| Formula | Space group | Case | Method | Result |
|---|---|---|---|---|
| Y3PAs2 | C2/m, monoclinic | - | HSE06 | D(E) averaged from about 0.4 eV below to about 0.4 eV above E_F 0.068 states/eV per atom |
| YPt2Ga | - | slab cut parallel to the (10-10) plane, approximately 11 Å thick, indexed in the ordered unit cell, with Au on the outermost Pt sites | PBEsol | D(E) averaged from about 0.2 eV below to about 0.2 eV above E_F 0.553 states/eV per atom |